Simulation summary

1. Li2PtIn (space group F-43m, No. 216): DFT (PBEsol) density of states within about 0.2 eV of the Fermi energy 0.353 states/eV per atom, average Fermi velocity 8.811 10⁵ m/s, direction-averaged Drude plasma frequency 7.094 eV, direction-averaged resistivity scaling figure of merit (ρ_0λ) 9.325 10⁻¹⁶ Ω m²
2. Cd2SnSiAs4 (space group I-42m), +1.2% uniaxial strain along [100]: DFT-LDA density of states within about 0.2 eV of the Fermi energy 0.098 states/eV per atom, energy difference ΔE with respect to the unstrained lattice 0.559 meV per atom, uniaxial stress (+ tensile, − compressive) 0.580 GPa
3. LaYIr4 (space group F-43m, No. 216): r2SCAN meta-GGA (remark: doubtful: the average over energy may be far from the value at the Fermi level itself, and can even change the other way) density of states within about 0.2 eV of the Fermi energy 0.577 states/eV per atom
4. TaVN2 (space group Pmma, No. 51): DFT (PBEsol) density of states within about 0.2 eV of the Fermi energy 0.364 states/eV per atom, Hill shear modulus 223.5 GPa, aggregate Young's modulus Y (VRH) 550.1 GPa, Hill-averaged Poisson ratio 0.231, longitudinal wave velocity of the polycrystalline aggregate 7.531 km s⁻¹, transverse acoustic velocity v_T in polycrystalline form 4.456 km s⁻¹
5. TiMo2Co (space group Imm2): HSE06 hybrid DFT density of states within about 0.2 eV of the Fermi energy 0.463 states/eV per atom, spin polarisation near the Fermi level 1.41 %, highest spin magnetic moment among all atomic sites 1.954 μB
6. BaAu3Si (space group I4mm, No. 107): optB88-vdW density of states within about 0.2 eV of the Fermi energy 0.426 states/eV per atom
7. IrAgIn2 (space group Pmmm, No. 47): r2SCAN meta-GGA density of states within about 0.2 eV of the Fermi energy 0.321 states/eV per atom, average Fermi velocity 8.367 10⁵ m/s, direction-averaged Drude plasma frequency 5.999 eV, direction-averaged resistivity scaling figure of merit (ρ_0λ) 12.47 10⁻¹⁶ Ω m²
8. WMoN (space group C2/m): HSE06 hybrid DFT density of states within about 0.2 eV of the Fermi energy 0.402 states/eV per atom
9. NbRu5 (space group Cmmm, No. 65), on the lattice of NbNi5: r2SCAN+rVV10 density of states within about 0.2 eV of the Fermi energy 0.755 states/eV per atom
10. CoCu4Sn (space group F-43m, No. 216): AM05+SOC (remark: not the ground state) density of states within about 0.2 eV of the Fermi energy 0.842 states/eV per atom, maximum absolute local orbital moment 0.194 μB
11. TiNi2 (space group Fd-3m, No. 227), -0.8% uniaxial strain along [001]: WC density of states within about 0.2 eV of the Fermi energy 1.334 states/eV per atom
12. gamma-TiCu, +4.5% shear strain between [100] and [001]: TM density of states within about 0.2 eV of the Fermi energy 0.606 states/eV per atom, average Fermi velocity 3.734 10⁵ m/s, energy difference ΔE with respect to the unstrained lattice 8.919 meV per atom, σ_shear 4.360 GPa
13. TiTaZn4 (space group P4/mmm, No. 123): HSE06 hybrid DFT density of states within about 0.2 eV of the Fermi energy 0.327 states/eV per atom, Hill shear modulus 65.37 GPa, aggregate Young's modulus Y (VRH) 165.1 GPa, elastic constant C11 202.4 GPa, elastic constant C12 76.23 GPa, elastic constant C13 85.53 GPa
14. SrNiZnAl2 (space group I4mm, No. 107): HISS density of states within about 0.2 eV of the Fermi energy 0.437 states/eV per atom
15. Ta3W (space group P2/m): AM05 density of states within about 0.2 eV of the Fermi energy 1.006 states/eV per atom, average Fermi velocity 4.867 10⁵ m/s
16. MgY2Ag (space group Fm-3m, No. 225): SCAN density of states within about 0.2 eV of the Fermi energy 0.871 states/eV per atom, average Fermi velocity 3.664 10⁵ m/s
17. ScPt2 (space group I4/mmm, No. 139): MS-B86bl density of states within about 0.2 eV of the Fermi energy 0.712 states/eV per atom, average Fermi velocity 3.288 10⁵ m/s
18. Mg2Hf2Zr (space group I4/mmm): rev-vdW-DF2 density of states within about 0.2 eV of the Fermi energy 0.702 states/eV per atom
19. Nb2Zn (space group I4/mmm): DFT-LDA density of states within about 0.2 eV of the Fermi energy 0.885 states/eV per atom, average Fermi velocity 2.886 10⁵ m/s
20. Ni2Bi (space group Fd-3m, No. 227): TPSS density of states within about 0.2 eV of the Fermi energy 0.661 states/eV per atom, spin polarisation near the Fermi level 3.85 %, highest spin magnetic moment among all atomic sites 0.382 μB
21. TiMo5IrAg (space group Pmm2): rev-vdW-DF2 density of states within about 0.2 eV of the Fermi energy 1.077 states/eV per atom
22. ZnLa2 (space group C2/c, No. 15): MS2 density of states within about 0.2 eV of the Fermi energy 1.169 states/eV per atom
23. Ti6IrBi (space group Pm-3), +1.5% biaxial strain in the (001) plane: DFT-LDA density of states within about 0.2 eV of the Fermi energy 1.181 states/eV per atom
24. InBi (space group P4/nmm, No. 129), +2.25% shear strain between [100] and [001]: DFT (PBEsol) (remark: doubtful) density of states within about 0.2 eV of the Fermi energy 0.275 states/eV per atom
25. Mg4Zn2In (space group R-3m, No. 166): DFT (PBEsol) density of states within about 0.2 eV of the Fermi energy 0.383 states/eV per atom, elastic constant C11 60.93 GPa, elastic constant C12 48.49 GPa, elastic constant C13 28.20 GPa, elastic constant C33 59.29 GPa, elastic constant C44 13.99 GPa
26. infinite-layer SrCuO2 (space group P4/mmm): r2SCAN+D3(BJ)-ATM density of states within about 0.2 eV of the Fermi energy 0.173 states/eV per atom, average Fermi velocity 6.912 10⁵ m/s, direction-averaged Drude plasma frequency 4.146 eV, unscreened plasma energy in the basal plane 5.069 eV, direction-averaged resistivity scaling figure of merit (ρ_0λ) 20.41 10⁻¹⁶ Ω m², ρλ perpendicular to the c-axis 13.65 10⁻¹⁶ Ω m²
27. ZrTe4 (space group P4/mcc), on the lattice of TiTe4: HSE06 hybrid DFT density of states within about 0.2 eV of the Fermi energy 0.179 states/eV per atom
28. Ta3Ir2NiZnAl2 (space group Amm2, No. 38): DFT (PBEsol) density of states within about 0.2 eV of the Fermi energy 0.347 states/eV per atom, Hill shear modulus 104.7 GPa, aggregate Young's modulus Y (VRH) 271.6 GPa, Hill-averaged Poisson ratio 0.297, longitudinal wave velocity of the polycrystalline aggregate 5.143 km s⁻¹, transverse acoustic velocity v_T in polycrystalline form 2.761 km s⁻¹
29. YScSe2 (space group P4/mmm, No. 123): MS-B86bl density of states within about 0.2 eV of the Fermi energy 0.573 states/eV per atom, average Fermi velocity 6.651 10⁵ m/s
30. La3As2S (space group Immm, No. 71): HISS density of states within about 0.2 eV of the Fermi energy 0.230 states/eV per atom
31. MgScPtCu (space group F-43m): M06-SX density of states within about 0.2 eV of the Fermi energy 0.438 states/eV per atom, average Fermi velocity 7.838 10⁵ m/s
32. SrCo2Pb2 (space group I4/mmm, No. 139), on the lattice of SrCo2Sn2: r2SCAN meta-GGA density of states within about 0.2 eV of the Fermi energy 0.552 states/eV per atom